{"formula": "(2×1)-reconstructed Si(100) surface with each dimer atom capped by a single H", "case": "etch step (*Si)2(*SiH)Si• + PF5(g) → (*Si)2(*SiH)SiF + PF4(g) (the dangling bond taking F from PF5), computational cell spanning 1.18 nm² in the surface plane", "xc": "r2SCAN+rVV10", "remark": "its k-points omit Γ, so the gap may be too wide", "highest occupied level of the slab (before the step, relative to vacuum) [eV]": -5.10, "lowest unoccupied level of the slab (before the step, relative to vacuum) [eV]": -3.97}
{"formula": "hydroxylated α-Al2O3(0001) surface with 15.3 nm⁻² of bridging OH", "case": "reaction O-H* + GeH4 → O-GeH3* + H2 (first ligand exchange), calculated in a cell of 1.37 square nanometers", "xc": "r2SCAN+rVV10", "highest occupied level of the slab (after the step, with any gaseous product gone, relative to vacuum) [eV]": -5.64, "lowest unoccupied level of the slab (after the step, with any gaseous product gone, relative to vacuum) [eV]": -0.76, "change in the cell's outward dipole (after the step, with any gaseous product gone, from the surface before the step) [e Å]": -0.05}
{"formula": "clean AlN(0001)-2×2 with Al adatoms", "case": "reaction Si2H6(g) → SiH3* + SiH3* (dissociative adsorption; SiH3 goes to the Al adatom and SiH3 to the Al rest atom) at an adatom and the nearest rest atom (bare Al and bare Al), 1.00 nm² cell", "xc": "r2SCAN+rVV10", "remark": "its k-points omit Γ, so the gap may be too wide", "highest occupied level of the slab (before the step, relative to vacuum) [eV]": -4.51, "lowest unoccupied level of the slab (before the step, relative to vacuum) [eV]": -3.00}
{"formula": "(2×1)-reconstructed Ge(100) surface with each dimer atom capped by a single H", "case": "etch step (*Ge)2GeF2 + HF(g) + HF(g) → (*Ge)GeF3 + *GeH + HF(g) (HF breaking the Ge-Ge back bond, with a second HF as the proton's relay; once the site has reacted with 1 HF), computational cell spanning 1.28 nm² in the surface plane", "xc": "r2SCAN+rVV10", "remark": "its k-points omit Γ, so the gap may be too wide", "highest occupied level of the slab (before the step, relative to vacuum) [eV]": -5.26, "lowest unoccupied level of the slab (before the step, relative to vacuum) [eV]": -3.79, "highest occupied level of the slab (after the step, with any gaseous product gone, relative to vacuum) [eV]": -5.48}
{"formula": "4H-SiC(000-1) with a monolayer of H (one on each outermost C atom)", "case": "etch step (*Si)3CH + HCl(g) → (*Si)3CCl + H2(g) (HCl replacing H), computational cell spanning 0.98 nm² in the surface plane", "xc": "r2SCAN+rVV10", "remark": "on the hexagonally stacked one of this polytype's two terraces", "highest occupied level of the slab (after the step, with any gaseous product gone, relative to vacuum) [eV]": -4.56, "lowest unoccupied level of the slab (after the step, with any gaseous product gone, relative to vacuum) [eV]": -1.70, "change in the cell's outward dipole (after the step, with any gaseous product gone, from the surface before the step) [e Å]": -0.26}